| Crystal | Functional | Remark | Result |
|---|---|---|---|
| film of Os₃Ti on a-SiO₂ | DFT (r2SCAN) | a learned potential made the glass | gate electrode EWF 4.03 eV; vacuum work function of the electrode cleaved from the insulator 3.92 eV; work per unit area to separate the interface without relaxation 1.62 J m⁻² |
| R-3c LaAlO3(10-14) on Pnma Sb2S3(100) | r2SCAN+rVV10 | - | W_sep 0.700 J m⁻²; minimum atom–atom distance between film and substrate 2.22 Å; interfacial dipole -0.358 eV |
| monoclinic As₂Te₃ (100)/orthorhombic BaNb₂O₆ (010) | r2SCAN+rVV10 | - | W_sep 0.254 J m⁻²; minimum atom–atom distance between film and substrate 2.77 Å; interfacial dipole -0.0684 eV |
| ScSi/InGaP₂ (001) metal-semiconductor junction | r2SCAN with HSE06 band edges | this method failed a lab check: a barrier's change between two contacts on one III–V crystal; this method failed a lab check: a barrier's change between two nitrides or other such compounds on Si or Ge | n-type SBH 0.612 eV; p-type SBH 1.12 eV |
| rhombohedral KPrO₂ (10-14)/monoclinic SrNb₂O₆ (010) | r2SCAN+rVV10 | - | W_sep 1.15 J m⁻²; minimum atom–atom distance between film and substrate 2.03 Å; interfacial dipole -2.21 eV |
| trigonal SiO₂ (01-11)/hexagonal BeO (11-20) junction | r2SCAN+rVV10 with HSE06 band edges | - | valence band offset of the film with respect to the substrate 0.832 eV; conduction band offset of the film with respect to the substrate -0.898 eV |
| Pa-3 MgSe2(110) on P21/m HfS3(001) | r2SCAN+rVV10 with HSE06 band edges | - | valence band offset of the film with respect to the substrate 0.744 eV; conduction band offset of the film with respect to the substrate 1.47 eV |
| t-ZrO₂ (100)/TiO₂ (112) [I4₁/amd] junction | r2SCAN+rVV10 with HSE06 band edges | - | valence band offset of the film with respect to the substrate 0.441 eV; conduction band offset of the film with respect to the substrate 2.54 eV |
| cubic Laves phase LuIr₂ (111)/rhombohedral InSe (0001) | r2SCAN+rVV10 | - | minimum atom–atom distance between film and substrate 2.42 Å; interfacial dipole -1.08 eV |
| cubic ZnTe (110)/C-type Ho₂O₃ (110) junction | r2SCAN+rVV10 with HSE06 band edges | 4f levels left out | valence band offset of the film with respect to the substrate 2.37 eV; conduction band offset of the film with respect to the substrate -1.13 eV |
| anticotunnite Cs₂S (101)/tetragonal La₂Pd₂O₅ (100) | r2SCAN+rVV10 | - | W_sep 0.788 J m⁻²; minimum atom–atom distance between film and substrate 2.82 Å; interfacial dipole -1.34 eV |
| Fm-3m Ag(100) on P4/nmm NaMgAs(001) | r2SCAN+rVV10 | - | minimum atom–atom distance between film and substrate 2.68 Å; interfacial dipole 2.19 eV |